monoclinic Cr5S8 (C2/m, no. 12)
functional: vdW-DF-C09
remark: not the ground state
D(E) averaged from about 0.4 eV below to about 0.4 eV above EF: 0.467 states/eV per atom
near-EF spin polarization: 39.21 %
highest spin moment of any atom: 2.517 μ_B

orthorhombic La2CuNiRu2Ge4 (C222, no. 21)
functional: r2SCAN
polycrystalline transverse sound velocity: 2.523 km s⁻¹
ΘD (elastic): 318.3 K

hexagonal Zr3NbC2N2 (P-6m2, no. 187), Sb substitutional on Nb, 1 in 4
functional: HSE06
D(E) averaged from about 0.4 eV below to about 0.4 eV above EF: 0.266 states/eV per atom

Cr5WOs2S8 (P1)
functional: r2SCAN
polycrystalline transverse sound velocity: 3.294 km s⁻¹
ΘD (elastic): 449.5 K

BeZnSe2 (P-4m2), neutral Zn vacancy, 32-atom cell, from the pure elements
functional: SevenNet-l3i5 (machine-learned potential)
formation energy E_f: 2.90 eV

monoclinic Cd2HgZn2S5(010) surface (Cm, no. 8), 4.0 Å film
functional: PBEsol
electron affinity χ: 3.84 eV

orthorhombic Sc2Te3(001) surface (Fddd, no. 70), 12.2 Å film
functional: HISS
E_vac − E_VBM: 5.61 eV

tetragonal Ag4TiTe4 (I-42m, no. 121)
functional: optB88-vdW
direction-averaged hole mass mh (harmonic mean): 0.766 m_e

monoclinic CdHg2STe2 (C2, no. 5), neutral vacancy on the Te sublattice, 24-atom cell, from the pure elements
functional: HSE06
remark: doubtful: it includes the strain energy of another functional's geometry
formation energy E_f: 1.26 eV

rhombohedral LaY4Al2(10-11) surface (R-3m, no. 166), 13.5 Å film
functional: r2SCAN
work function Φ: 3.05 eV

tetragonal Fe3Co2(001) surface (I4/mmm, no. 139), 7.0 Å film
functional: r²SCAN+SOC
work function Φ: 3.90 eV

orthorhombic MgZnGa2Al2O8 (Imm2, no. 44)
functional: LAK
theoretical widest DOS gap near the Fermi level EF: 4.537 eV
theoretical HOMO-LUMO gap: 4.537 eV

cubic VIrCoGa (F-43m, no. 216), Au substitutional on Co, 1 in 8
functional: r2SCAN
substitution energy: 1.82 eV

tetragonal Ru4PdSi5 (P4/mmm, no. 123)
functional: mBEEF
remark: doubtful: it includes the strain energy of another functional's geometry
heat of formation: -0.59 eV/atom

cubic Mg2Sc6N (Fm-3m, no. 225)
functional: PBEsol
minimum optical phonon frequency ω_min at the Γ point (imaginary modes negative): 62.08 1/cm

tetragonal SrB2C2(100) surface (I4/mcm, no. 140), 10.8 Å film
functional: GAM
E_vac − E_VBM: 4.28 eV